DFT results

## rhombohedral Bi₂PdPt₂ (#166)
r²SCAN results
mean atoms-in-molecules (AIM) charge on Pd: -0.30 e
mean atoms-in-molecules (AIM) charge on Pt: -0.54 e
mean atoms-in-molecules (AIM) charge on Bi: 0.69 e

## monoclinic BiO₆SbSr₂ (#14)
r²SCAN results
mean atoms-in-molecules (AIM) charge on Sr: 1.63 e
mean atoms-in-molecules (AIM) charge on Bi: 1.96 e
mean atoms-in-molecules (AIM) charge on Sb: 3.00 e
mean atoms-in-molecules (AIM) charge on O: -1.37 e

## Ni2Pd3Pt2 (C2/m)
r²SCAN results
mean atoms-in-molecules (AIM) charge on Ni: 0.46 e
mean atoms-in-molecules (AIM) charge on Pd: -0.04 e
mean atoms-in-molecules (AIM) charge on Pt: -0.40 e

## tetragonal PbPd₅Si (#123)
r²SCAN results
mean atoms-in-molecules (AIM) charge on Pd: -0.32 e
mean atoms-in-molecules (AIM) charge on Pb: 0.61 e
mean atoms-in-molecules (AIM) charge on Si: 0.96 e

## orthorhombic GeMnV₂ (#40)
r²SCAN results
mean atoms-in-molecules (AIM) charge on V: 0.62 e
mean atoms-in-molecules (AIM) charge on Mn: -0.06 e
mean atoms-in-molecules (AIM) charge on Ge: -1.18 e

## tetragonal CaGeNSr₂ (#123)
r²SCAN+rVV10 results
mean atoms-in-molecules (AIM) charge on Sr: 1.34 e
mean atoms-in-molecules (AIM) charge on Ca: 1.36 e
mean atoms-in-molecules (AIM) charge on Ge: -2.05 e
mean atoms-in-molecules (AIM) charge on N: -1.99 e

## cubic Cr₄CuFeS₄Se₄ (#216)
r²SCAN results
mean atoms-in-molecules (AIM) charge on Cu: 0.61 e
mean atoms-in-molecules (AIM) charge on Fe: 1.06 e
mean atoms-in-molecules (AIM) charge on Cr: 1.34 e
mean atoms-in-molecules (AIM) charge on Se: -0.83 e
mean atoms-in-molecules (AIM) charge on S: -0.92 e

## tetragonal Ac₅NaS₈ (#82)
r²SCAN+rVV10 results
mean atoms-in-molecules (AIM) charge on Na: 0.88 e
mean atoms-in-molecules (AIM) charge on Ac: 2.05 e
mean atoms-in-molecules (AIM) charge on S: -1.39 e

## tetragonal InNi₂U₂ (#127)
r²SCAN results
mean atoms-in-molecules (AIM) charge on U: 1.22 e
mean atoms-in-molecules (AIM) charge on Ni: -1.00 e
mean atoms-in-molecules (AIM) charge on In: -0.44 e

## trigonal CeCsMo₂O₈ (#164)
r²SCAN+U results
mean atoms-in-molecules (AIM) charge on Cs: 0.91 e
mean atoms-in-molecules (AIM) charge on Ce: 2.28 e
mean atoms-in-molecules (AIM) charge on Mo: 2.76 e
mean atoms-in-molecules (AIM) charge on O: -1.09 e

## monoclinic Cl₄Cs (#14)
r²SCAN+rVV10 results
mean atoms-in-molecules (AIM) charge on Cs: 0.88 e
mean atoms-in-molecules (AIM) charge on Cl: -0.22 e

## orthorhombic Ag₄Se₄Sn (#63)
r²SCAN+rVV10 results
mean atoms-in-molecules (AIM) charge on Ag: 0.34 e
mean atoms-in-molecules (AIM) charge on Sn: 1.26 e
mean atoms-in-molecules (AIM) charge on Se: -0.65 e

## Ca5Ge2N6 (C2/m)
r²SCAN results
mean atoms-in-molecules (AIM) charge on Ca: 1.48 e
mean atoms-in-molecules (AIM) charge on Ge: 1.81 e
mean atoms-in-molecules (AIM) charge on N: -1.84 e

## rhombohedral AlAuBaSr (#160)
r²SCAN+rVV10 results
mean atoms-in-molecules (AIM) charge on Ba: 0.91 e
mean atoms-in-molecules (AIM) charge on Sr: 0.92 e
mean atoms-in-molecules (AIM) charge on Au: -2.45 e
mean atoms-in-molecules (AIM) charge on Al: 0.62 e

## rhombohedral MnPSe₃ (#148)
r²SCAN+rVV10 results
mean atoms-in-molecules (AIM) charge on Mn: 1.16 e
mean atoms-in-molecules (AIM) charge on P: 0.42 e
mean atoms-in-molecules (AIM) charge on Se: -0.52 e

## Nd3Tl (Pm-3m)
r²SCAN results
mean atoms-in-molecules (AIM) charge on Nd: 0.63 e
mean atoms-in-molecules (AIM) charge on Tl: -1.90 e